Calculated properties

hexagonal In5CuNi6 (#187), Zn incorporated on the In sublattice (site 2 of 4), substituted fraction x = 1/15 by HSE06 => density of states within about 0.4 eV of the Fermi level 0.315 states/eV per atom
tetragonal ZnPt9Hf2 (#123) by GGA-PBEsol => density of states within about 0.4 eV of the Fermi level 0.503 states/eV per atom
hexagonal Al5InCaBa4 (#187) by r²SCAN => density of states within about 0.4 eV of the Fermi level 0.556 states/eV per atom
rhombohedral Al9PdAg5 (#146) by HSE03+SOC => density of states within about 0.4 eV of the Fermi level 0.242 states/eV per atom
NiAs-type titanium(II) selenide (#194), Pt incorporated on the Ti sublattice, substituted fraction x = 1/18 by r2SCAN-L => density of states within about 0.4 eV of the Fermi level 0.780 states/eV per atom
monoclinic Pt4Ta3HfSi4 (#6) by r2SCAN+SOC => density of states within about 0.4 eV of the Fermi level 0.464 states/eV per atom, energy of mixing from HfPtSi and TaPtSi in the Pnma structure 4.972 meV/atom
cubic Al2Mo3C (#213), Ni incorporated on the Al sublattice, substituted fraction x = 1/8 by r2SCAN-L => density of states within about 0.4 eV of the Fermi level 0.623 states/eV per atom
FeCoNiAl (F-43m), neutral Co-on-Al antisite, 32-atom cell by r²SCAN => density of states within about 0.4 eV of the Fermi level 0.556 states/eV per atom, spin polarisation near the Fermi level -45.84 %, largest spin moment on one atom 3.182 μB
cubic CuCoTi2 (#225), Zn incorporated on the Cu sublattice, substituted fraction x = 1/8 by r²SCAN => density of states within about 0.4 eV of the Fermi level 1.087 states/eV per atom
triclinic In6As5Sb (#2), Se incorporated on the As sublattice (site 2 of 3), substituted fraction x = 1/10 by HSE06 => density of states within about 0.4 eV of the Fermi level 0.361 states/eV per atom
cubic AlCr4V (#216), Mn incorporated on the Cr sublattice, substituted fraction x = 1/16 by BEEF-vdW => density of states within about 0.4 eV of the Fermi level 0.672 states/eV per atom
monoclinic CrNi12Ge5 (#12), dopants close together by GGA-PBEsol => density of states within about 0.4 eV of the Fermi level 0.730 states/eV per atom, spin polarisation near the Fermi level 20.45 %, net spin moment of the cell 5.814 μB, largest spin moment on one atom 2.232 μB, interaction energy of the pair (negative for attraction) -0.034 eV
MoRh4 (C2/m), W substituting for Mo, 1 in 6 by rev-vdW-DF2 => density of states within about 0.4 eV of the Fermi level 1.126 states/eV per atom
RuCoNi2Si8 (Fmmm), Zn substituting for Ni, 1 in 4 by LDA => density of states within about 0.4 eV of the Fermi level 0.254 states/eV per atom
monoclinic Al7Ti (#12) by HISS => density of states within about 0.4 eV of the Fermi level 0.383 states/eV per atom
BaLaZn4 (P6/mmm) by LDA => density of states within about 0.4 eV of the Fermi level 0.805 states/eV per atom